EAM (force field) gives Au7Ag (space group Pmmm) (+1.5% uniaxial strain along [001]) an energy relative to the unstrained cell of 0.534 meV/atom and a uniaxial stress, positive in tension of 0.688 GPa.

LDA predicts that Zn5Hg2S6Te (space group R3m, no. 160) (+2% biaxial strain in the (0001) plane, other dimensions held) has an energy relative to the unstrained cell of 8.136 meV/atom and a mean in-plane stress, positive in tension of 2.876 GPa.

PBEsol predicts that AlBN2 (space group P3m1, no. 156) (-4.5% biaxial strain in the (0001) plane, other dimensions held) has an energy relative to the unstrained cell of 69.34 meV/atom and a mean in-plane stress, positive in tension of -33.02 GPa.

PET-MAD-S 1.6+D3(BJ) (machine-learned potential) gives Zn3S2Se (space group C222, no. 21) (+2.4% uniaxial strain along [010]) an energy relative to the unstrained cell of 3.314 meV/atom and a uniaxial stress, positive in tension of 2.424 GPa.

LDA predicts that Mo4STe7 (space group Pm, no. 6) (+2.4% shear strain between [100] and [001]) has an energy relative to the unstrained cell of 0.847 meV/atom and a shear stress of 0.471 GPa.

PBEsol gives a two-dimensional (2D) nanosheet of TiZrS6 (+3% biaxial strain in its plane) an energy relative to the unstrained cell of 13.51 meV/atom and a mean in-plane stress, positive in tension of 3.443 N/m.

PBEsol gives InScN2 (space group P-6m2, no. 187) (+3.6% uniaxial strain along [0001]) an energy relative to the unstrained cell of 9.340 meV/atom and a uniaxial stress, positive in tension of 5.821 GPa.

PET-OMat-S (machine-learned potential) predicts that AlCdZn (space group P4mm, no. 99) (-2% uniaxial strain along [110]) has an energy relative to the unstrained cell of 1.292 meV/atom and a uniaxial stress, positive in tension of -1.130 GPa.

PBE+D3(BJ) predicts that PdS2 (space group Pbca) (-0.8% biaxial strain in the (010) plane) has an energy relative to the unstrained cell of 1.239 meV/atom and a mean in-plane stress, positive in tension of -1.221 GPa.

PBE+D3(BJ) predicts that As2Se3 (diarsenic triselenide) (space group C2/m, no. 12) (+4.5% biaxial strain in the (100) plane, other dimensions held) has an energy relative to the unstrained cell of 28.14 meV/atom and a mean in-plane stress, positive in tension of 3.921 GPa.

PBE predicts that a two-dimensional (2D) nanosheet of HfS2 (hafnium(IV) sulfide) (-1% uniaxial strain along a shortest lattice vector) has an energy relative to the unstrained cell of 0.952 meV/atom and a uniaxial stress, positive in tension of -0.798 N/m.

PBE predicts that TiZrHfSiO8 (space group I-4m2, no. 119) (+0.8% biaxial strain in the (001) plane) has an energy relative to the unstrained cell of 1.404 meV/atom and a mean in-plane stress, positive in tension of 2.657 GPa.

PBE+D3(BJ) gives W2S3Te (space group Imm2, no. 44) (-0.8% biaxial strain in the (010) plane) an energy relative to the unstrained cell of 2.083 meV/atom and a mean in-plane stress, positive in tension of -2.077 GPa.

CHGNet 0.3.0 (machine-learned potential) gives MgNaBO3 (space group C2/c, no. 15) (+1% uniaxial strain along [100], other dimensions held) an energy relative to the unstrained cell of 0.635 meV/atom and a uniaxial stress, positive in tension of 1.909 GPa.

PET-OMAD-S (machine-learned potential) gives Co4GeSi3 (space group R3) (-1.5% biaxial strain in the (0001) plane) an energy relative to the unstrained cell of 6.091 meV/atom and a mean in-plane stress, positive in tension of -6.141 GPa.

PBEsol gives BaZrO3 (space group I4/mcm) (-0.5% uniaxial strain along [001]) an energy relative to the unstrained cell of 0.335 meV/atom and a uniaxial stress, positive in tension of -1.370 GPa.

LDA gives zinc-blende CdS (space group F-43m) (+3% biaxial strain in the (001) plane, other dimensions held) an energy relative to the unstrained cell of 18.41 meV/atom and a mean in-plane stress, positive in tension of 3.852 GPa.

PET-OMAD-S (machine-learned potential) predicts that Sn2GeSi3N8 (space group Pm, no. 6) (+1.5% shear strain between [010] and [100]) has an energy relative to the unstrained cell of 0.401 meV/atom and a shear stress of 0.697 GPa.

SevenNet-l3i5+D3(BJ) (machine-learned potential) gives MoWSe4 (space group P21/m, no. 11) (-2.4% uniaxial strain along [100]) an energy relative to the unstrained cell of 2.941 meV/atom and a uniaxial stress, positive in tension of -1.837 GPa.

SevenNet-0 (machine-learned potential) gives RhHfGe (space group P-62m, no. 189) (+2% biaxial strain in the (0001) plane) an energy relative to the unstrained cell of 5.577 meV/atom and a mean in-plane stress, positive in tension of 2.563 GPa.

PBEsol predicts that TiZr2HfO8 (space group I-42m, no. 121) (-1% biaxial strain in the (110) plane) has an energy relative to the unstrained cell of 0.924 meV/atom and a mean in-plane stress, positive in tension of -1.380 GPa.

GFN1-xTB (tight binding) predicts that W4SSe7 (space group P3m1, no. 156) (+3.6% uniaxial strain along [1-100], other dimensions held) has an energy relative to the unstrained cell of 12.71 meV/atom and a uniaxial stress, positive in tension of 5.811 GPa.

SevenNet-0 (machine-learned potential) predicts that Hf2NiCu (space group Amm2) (-1% biaxial strain in the (001) plane) has an energy relative to the unstrained cell of 0.899 meV/atom and a mean in-plane stress, positive in tension of -0.892 GPa.

PBEsol gives wurtzite gallium mononitride (+3% biaxial strain in the (0001) plane) an energy relative to the unstrained cell of 25.57 meV/atom and a mean in-plane stress, positive in tension of 11.45 GPa.

MACE-MPA-0 (machine-learned potential) predicts that MoZrO5 (space group Pm, no. 6) (+2% biaxial strain in the (010) plane) has an energy relative to the unstrained cell of 8.858 meV/atom and a mean in-plane stress, positive in tension of 4.339 GPa.

MACE-MPA-0+D3(BJ) (machine-learned potential) predicts that CdHgBe3Se5 (space group Imm2) (-2.4% uniaxial strain along [100]) has an energy relative to the unstrained cell of 3.238 meV/atom and a uniaxial stress, positive in tension of -2.119 GPa.

SevenNet-0 (machine-learned potential) gives Ni2Pt2GeSi3 (space group Pm, no. 6) (+0.8% biaxial strain in the (001) plane) an energy relative to the unstrained cell of 0.881 meV/atom and a mean in-plane stress, positive in tension of 1.239 GPa.

PET-MAD-S 1.6 (machine-learned potential) predicts that Ga3In5 (space group Pmmm, no. 47) (+4.5% shear strain between [001] and [010]) has an energy relative to the unstrained cell of 0.873 meV/atom and a shear stress of 0.251 GPa.

MACE-MPA-0 (machine-learned potential) gives Ta2LiNaO6 (space group R3, no. 146) (+1.5% uniaxial strain along [0001]) an energy relative to the unstrained cell of 1.431 meV/atom and a uniaxial stress, positive in tension of 2.628 GPa.

PBE+D3(BJ) predicts that In2SbAsSeTe5 (space group Pm, no. 6) (-2% biaxial strain in the (001) plane) has an energy relative to the unstrained cell of 5.142 meV/atom and a mean in-plane stress, positive in tension of -1.471 GPa.

PBEsol gives RbCl (space group Pm-3m) (+2.4% biaxial strain in the (110) plane) an energy relative to the unstrained cell of 3.296 meV/atom and a mean in-plane stress, positive in tension of 0.769 GPa.

r2SCAN predicts that HfGeTi2O8 (space group P2, no. 3) (+2.4% biaxial strain in the (001) plane) has an energy relative to the unstrained cell of 12.67 meV/atom and a mean in-plane stress, positive in tension of 7.192 GPa.